## Mn2Sr2O4Se (Pnma)
r²SCAN results
elastic stiffness C11: 122 GPa
elastic stiffness C12: 37.8 GPa
elastic stiffness C13: 65.2 GPa
elastic stiffness C22: 145 GPa
elastic stiffness C23: 43.8 GPa
elastic stiffness C33: 118 GPa